First-principles data

La2Mg3Zn3Ge3 [P-62m]
functional: r2SCAN
ρλ along the worst axis: 178 ×10⁻¹⁶ Ω m²

AgCu3Sr2P4 [P-4m2]
functional: r2SCAN
ρλ along the worst axis: 52.4 ×10⁻¹⁶ Ω m²

Ga5Pt [I4/mcm]
functional: r2SCAN
ρλ along the worst axis: 51.2 ×10⁻¹⁶ Ω m²

Ni4PdCu [C2/m]
functional: r2SCAN
ρλ along the worst axis: 8.50 ×10⁻¹⁶ Ω m²
spin polarization P of the electric current: 61 %

NiFe3 [P4/mmm]
functional: r2SCAN
ρλ along the worst axis: 10.0 ×10⁻¹⁶ Ω m²
spin polarization P of the electric current: 76 %

Fe3Sc2Si [R-3m]
functional: r2SCAN
ρλ along the worst axis: 28.7 ×10⁻¹⁶ Ω m²

Fe4Ir2AlSi [P-4m2]
functional: r2SCAN
ρλ along the worst axis: 12.3 ×10⁻¹⁶ Ω m²
spin polarization P of the electric current: 53 %

Sn3BiTe4 [R-3m]
functional: r²SCAN+rVV10
ρλ along the worst axis: 31.2 ×10⁻¹⁶ Ω m²

Cu6AsSe2 [C2/c]
functional: r2SCAN
ρλ along the worst axis: 33.9 ×10⁻¹⁶ Ω m²

GaCu2Sc3 [P4/mmm]
functional: r2SCAN
ρλ along the worst axis: 16.5 ×10⁻¹⁶ Ω m²

Pt3TiCa2Si4 [P-4m2]
functional: r2SCAN
ρλ along the worst axis: 55.7 ×10⁻¹⁶ Ω m²

Y2Ag2Si3 [Cmcm]
functional: r2SCAN
ρλ along the worst axis: 59.6 ×10⁻¹⁶ Ω m²

Nb3Ru3Ge2Si [P31m]
functional: r2SCAN
ρλ along the worst axis: 33.2 ×10⁻¹⁶ Ω m²

Rh9Ir2Pd [P4/mmm]
functional: r2SCAN
ρλ along the worst axis: 6.76 ×10⁻¹⁶ Ω m²

RhLa3Ge2 [Pnma]
functional: r2SCAN
ρλ along the worst axis: 225 ×10⁻¹⁶ Ω m²

Al3CoY2 [R-3m]
functional: r2SCAN
ρλ along the worst axis: 26.7 ×10⁻¹⁶ Ω m²

Ta5Ti5Si6 [Amm2]
functional: r2SCAN
ρλ along the worst axis: 31.9 ×10⁻¹⁶ Ω m²

Ga3In4PdBa2 [P-4m2]
functional: r2SCAN
ρλ along the worst axis: 33.1 ×10⁻¹⁶ Ω m²

ZnBiF6 [R-3]
functional: r2SCAN
ρλ along the worst axis: 39.6 ×10⁻¹⁶ Ω m²

CrB-type PtZr
functional: r2SCAN
ρλ along the worst axis: 23.2 ×10⁻¹⁶ Ω m²

Pd2Cu13 [P-1]
functional: r2SCAN
ρλ along the worst axis: 9.08 ×10⁻¹⁶ Ω m²

AlZnPdCa [R3m]
functional: r2SCAN
ρλ along the worst axis: 27.0 ×10⁻¹⁶ Ω m²

HfNiTe2 [Cmce]
functional: r²SCAN+rVV10
ρλ along the worst axis: 200 ×10⁻¹⁶ Ω m²

Sm8CrTe13Cl [Cmc21]
functional: r²SCAN+rVV10
ρλ along the worst axis: 819 ×10⁻¹⁶ Ω m²
spin polarization P of the electric current: -12 %